* gas-phase reaction GaCl2(OtBu) → GaCl2 + OtBu: CCSD(T)//PBE0-D3(BJ) (remark: not checked against measurements) bond dissociation enthalpy at 298 K 381.0 kJ/mol
* gas-phase reaction AlH2(NEt2) → AlH(NEt2) + H: ωB97M-V//PBE0-D3(BJ) (remark: not checked against measurements) bond dissociation enthalpy at 298 K 367.6 kJ/mol, ΔG_r at 298 K and 1 bar 331 kJ/mol, ΔG_r at 500 K and 1 bar 306 kJ/mol, ΔG_r at 700 K and 1 bar 280 kJ/mol
* the gas-phase reaction SiF3(SMe) → SiF3 + SMe: ωB97M(2)//PBE0-D3(BJ) (remark: not checked against measurements) bond dissociation enthalpy at 298 K 389.4 kJ/mol
* gas-phase reaction Mo(CO)5(CNMe) → Mo(CO)5 + CNMe, CNMe: methyl isocyanide: ωB97M(2)//PBE0-D3(BJ) (remark: this method missed its lab check) bond dissociation enthalpy at 298 K 186.6 kJ/mol
* gas-phase reaction WF5(NiPr2) → WF5 + NiPr2: PBE0-D3(BJ) (remark: not checked against measurements) bond dissociation enthalpy at 298 K 284.1 kJ/mol, ΔrS(298 K, 1 bar) 222 J/(mol K)
* the gas-phase reaction Ir(MeCp)(C2H4)2 → Ir(C2H4)2 + MeCp: ωB97M(2)//PBE0-D3(BJ) (remark: not checked against measurements; far from the other functionals) bond dissociation enthalpy at 298 K 396.4 kJ/mol
* gas-phase reaction ZrCl3(NHiPr) → ZrCl3 + NHiPr: ωB97M-V//PBE0-D3(BJ) (remark: not checked against measurements) bond dissociation enthalpy at 298 K 399.6 kJ/mol, ΔG_r at 298 K and 1 bar 344 kJ/mol, ΔG_r at 500 K and 1 bar 304 kJ/mol, ΔG_r at 700 K and 1 bar 265 kJ/mol
* gas-phase reaction HfCl3(NC4H8) → HfCl3 + NC4H8, NC4H8: pyrrolidino: ωB97M(2)//PBE0-D3(BJ) (remark: not checked against measurements) bond dissociation enthalpy at 298 K 406.0 kJ/mol
* the gas-phase reaction Ba(OH)2 → Ba(OH) + OH: PBE0-D3(BJ) (remark: not checked against measurements) bond dissociation enthalpy at 298 K 425.6 kJ/mol, ΔrS(298 K, 1 bar) 128 J/(mol K)
* gas-phase reaction HfF4(AsH3) → HfF4 + AsH3: ωB97M-V//PBE0-D3(BJ) (remark: not checked against measurements) bond dissociation enthalpy at 298 K 30.3 kJ/mol, ΔG_r at 298 K and 1 bar -6 kJ/mol, ΔG_r at 500 K and 1 bar -34 kJ/mol, ΔG_r at 700 K and 1 bar -61 kJ/mol
* gas-phase reaction Sr(NEtMe)2 → Sr(NEtMe) + NEtMe: CCSD(T)//PBE0-D3(BJ) (remark: not checked against measurements) bond dissociation enthalpy at 298 K 264.2 kJ/mol
* gas-phase reaction WCl2(OiPr)4 → WCl2(OiPr)3 + OiPr: ωB97M(2)//PBE0-D3(BJ) (remark: not checked against measurements) bond dissociation enthalpy at 298 K 338.0 kJ/mol
* gas-phase reaction As(vinyl)Cl2 → AsCl2 + vinyl: r²SCAN-D4//PBE0-D3(BJ) (remark: not checked against measurements) bond dissociation enthalpy at 298 K 270.5 kJ/mol
* the gas-phase reaction Hf(tBu)(OMe)3 → Hf(OMe)3 + tBu: r²SCAN-D4//PBE0-D3(BJ) (remark: not checked against measurements) bond dissociation enthalpy at 298 K 242.4 kJ/mol
* gas-phase reaction Ta(vinyl)F4 → TaF4 + vinyl: ωB97M(2)//PBE0-D3(BJ) (remark: not checked against measurements) bond dissociation enthalpy at 298 K 332.1 kJ/mol
* the gas-phase reaction AlHBr2 → AlBr2 + H: PBE0-D3(BJ) (remark: not checked against measurements) bond dissociation enthalpy at 298 K 323.6 kJ/mol, ΔrS(298 K, 1 bar) 116 J/(mol K)